First-principles data

When MgPdP in P21/m is calculated with DFT (r2SCAN), the unscreened Drude plasma energy is 3.24 eV, the minimum Drude plasma frequency over polarization directions is 2.37 eV, the energy of the lowest plasmon mode is 17.69 eV, the percentage of solar radiation absorbed by an opaque slab is 52 %, the T_vis of a 10 nm film is 50 % and the width of the hyperbolic frequency range is 0.00 eV.
When WGaAl4 in P6322 is calculated with DFT (r2SCAN), the electron occupation of the 5d subshell per tungsten atom is 5.5, the mean energy of the filled tungsten 5d states measured from the Fermi level is -2.36 eV, the electron occupation of the 4s subshell per gallium atom is 1.0, the mean energy of the filled gallium 4s states measured from the Fermi level is -6.98 eV, the electron occupation of the 4p subshell per gallium atom is 2.3 and the mean energy of the filled gallium 4p states measured from the Fermi level is -4.35 eV.
We ran r2SCAN+rVV10 on monoclinic CdK2Br4 in P21 and found that its energy above the ground-state hull is 39 meV/atom, its atomization energy per atom is 2.86 eV/atom and its theoretical density is 3.56 g/cm3.
We ran r2SCAN+rVV10 on trigonal Mg5Te4S in P3m1 and found that its calculated band-gap energy is 2.16 eV.
We ran r2SCAN+rVV10 on C8H11N3O3S in P-1 and found that its energy above the ground-state hull is 235 meV/atom, its atomization energy per atom is 4.63 eV/atom and its theoretical density is 1.52 g/cm3.
When monoclinic Y6AsP2S3 in C2/m is calculated with DFT (r2SCAN), the dip position in the reflection spectrum is 640 nm and the reflectance at the dip minimum is 3 %.
We ran r2SCAN+rVV10 on tetragonal SnPbK2Te4 in I-42m and found that its formation energy from the elements is -0.74 eV/atom.
When trigonal Mg2SiO4 in P-3m1 is calculated with hybrid DFT (HSE06), the calculated band-gap energy is 6.67 eV. As measured, Mg2SiO4 (forsterite, Pnma) has a band gap of 8.7 eV (300 K, normal-incidence specular reflectance).
We ran r2SCAN+rVV10 shifted to the HSE06 gap on CsAuSnS3 in C2/m and found that its refractive index extrapolated to infinite wavelength is 2.25, its high-frequency relative permittivity is 5.04, its n at 589 nm is 2.39, its Δn (long-wavelength limit) is 0.181, its Δn at 589 nm is 0.261 and its direct absorption onset at α = 1 μm⁻¹ is 2.68 eV.
We ran r2SCAN+rVV10 shifted to the HSE06 gap on triclinic C16H12N2O3 in P-1 and found that its refractive index at 589 nm for light polarized at 38° to b is 1.59, its refractive index n at 16° from [100] (λ = 589 nm) is 2.13 and its index of refraction at 589 nm for light polarized 45° from the c-axis is 2.19.
When trigonal TiBaP2S8 in P-3 is calculated with r2SCAN shifted to the HSE06 gap, the calculated excess of the optical onset over the energy gap is 0.13 eV, the direct absorption onset at α = 10 μm⁻¹ is 1.82 eV, the coefficient of direct absorption for 589 nm light is 19 per μm and the ideal PCE at 0.5 μm absorber thickness (direct transitions only) is 26.2 %.
When FeSbO2F2 in C2/c is calculated with GW (G₀W₀@r2SCAN), the calculated minimum direct band gap is 3.09 eV, the calculated band gap with SOC is 3.05 eV, the quasi-particle pole strength at the valence band top is 0.73 and the Z(CBM) is 0.60.